| Compound | Space group | Case | Theory | Remark | Result |
|---|---|---|---|---|---|
| HfZrCS | P-6m2 | - | SOGGA | - | density of electronic states g(E) within roughly 0.4 eV on either side of the Fermi level 0.216 states/eV per atom |
| LaMoN3 | No. 11 | - | DFT (PBEsol) | - | conduction-band effective mass 0.89 m₀ |
| Zr6NiGa2 | No. 189 | neutral vacancy on the zirconium sublattice (14-fold site), pure-element reservoirs, 27-atom supercell | optB88-vdW | doubtful: it includes the strain energy of another functional's geometry | defect formation energy 2.62 eV |
| In4GaTe5 | No. 71 | - | PET-MAD-S 1.6 (machine-learned potential) | - | bulk modulus B0 40 GPa |
| HfRh2Al5 | No. 139 | neutral vacancy on the rhodium sublattice, pure-element reservoirs, 40-atom supercell | hybrid DFT (HSE06) | doubtful: it includes the strain energy of another functional's geometry | defect formation energy 2.51 eV |
| Ba2MgRuO6 | Fm-3m | - | DFT (r2SCAN) | not the ground state | density of electronic states g(E) within roughly 0.4 eV on either side of the Fermi level 0.330 states/eV per atom; near-EF spin polarization 96.00 %; highest spin magnetic moment among all atomic sites 1.184 Bohr magnetons |
| B20 PtAl | - | chromium atom occupying an aluminum lattice site, substituted fraction x = 1/16 | AM05 | doubtful: it includes the strain energy of another functional's geometry | substitution energy E_sub 2.51 eV |
| V3S2 | No. 139 | two-dimensional structure, thickness of 3 layers | rVV10 | - | density of electronic states g(E) within roughly 0.2 eV on either side of the Fermi level 0.661 states/eV per atom |